Computed values

Crystal  Case  Theory  Remark  Isotropic ¹⁴N hyperfine coupling a [MHz]  Axial ¹⁴N hyperfine coupling b (A∥ = a + 2b) [MHz]  Quadrupole coupling eQVzz/h of ¹⁴N [MHz]  Net spin on the atom (in its Voronoi cell) [electrons]
aluminum nitride  germanium-scandium pair (Ge<sub>Al</sub>–Sc<sub>Al</sub>), charge 0, spin 1/2, about C1 symmetry, nucleus: N with 3 Al at 1.88 to 1.91 Å and 1 Ge at 1.93 Å, 1.93 Å from the atom with the most spin  PBEsol on HSE06 geometries  this charge is never the stable one  47.4  3.28  1.67  0.086